{"formula": "Ga in place of one Mo atom 5.2 Å below the Mo(111) surface", "xc": "BEEF-vdW on rescaled rev-vdW-DF2 geometries", "remark": "the same calculation in rev-vdW-DF2 missed its lab check on pure metals", "substitution energy (Ga taken from gaseous GaH3 minus 3/2 H2, Mo returned to solid Mo) [eV]": -1.01}
{"formula": "one Ge atom replacing one Si atom 4.5 Å under the Si-terminated (011) face of IrSi", "case": "axis convention b < a < c", "xc": "r2SCAN+rVV10 on rescaled rev-vdW-DF2 geometries", "remark": "the same calculation in rev-vdW-DF2 missed its lab check on pure metals", "substitution energy (Ge taken from solid Ge, Si returned to solid Si) [eV]": 0.85}
{"formula": "Ag_Hf substitutional defect in amorphous Hf₄₁Si₁₁N₄₈", "case": "unweighted average over sites", "xc": "RPBE on r2SCAN geometries", "remark": "not checked against measurements; a learned potential made the glass", "substitution energy (against bulk Ag and bulk Hf) [eV]": 3.27}
{"formula": "P in place of one Ni atom in the top plane of the ferromagnetic Ni(111) surface", "xc": "r2SCAN+rVV10 on rescaled rev-vdW-DF2 geometries", "remark": "the same calculation in rev-vdW-DF2 missed its lab check on pure metals", "substitution energy (P taken from gaseous PH3 minus 3/2 H2, Ni returned to ferromagnetic solid Ni) [eV]": -1.96, "segregation energy (from the like site 4.0 Å deep, negative if this site is favored) [eV]": -0.83}
{"formula": "As_Nb defect 2.2 Å below the Nb(110) surface", "xc": "r2SCAN+rVV10 on rescaled rev-vdW-DF2 geometries", "remark": "the same calculation in rev-vdW-DF2 missed its lab check on pure metals", "substitution energy (As taken from gaseous AsH3 minus 3/2 H2, Nb returned to solid Nb) [eV]": -1.43, "segregation energy (from the like site 4.6 Å deep, negative if this site is favored) [eV]": 0.54}
{"formula": "S substituting for one Ru atom at a depth of 4.3 Å in Al-terminated RuAl(100)", "xc": "BEEF-vdW on rescaled rev-vdW-DF2 geometries", "remark": "the same calculation in rev-vdW-DF2 missed its lab check on pure metals", "substitution energy (S taken from gaseous H2S minus H2, Ru returned to solid Ru) [eV]": 1.71}
{"formula": "F_Cu defect 3.7 Å below the Cu(110) surface", "xc": "r2SCAN+rVV10 on rescaled rev-vdW-DF2 geometries", "remark": "the same calculation in rev-vdW-DF2 missed its lab check on pure metals", "substitution energy (F taken from gaseous HF minus ½ H2, Cu returned to solid Cu) [eV]": 1.86}
{"formula": "Mg in place of one Ir atom 4.4 Å below the Ir(111) surface", "xc": "RPBE on rescaled rev-vdW-DF2 geometries", "remark": "the same calculation in rev-vdW-DF2 missed its lab check on pure metals", "substitution energy (Mg taken from solid Mg, Ir returned to solid Ir) [eV]": -0.47}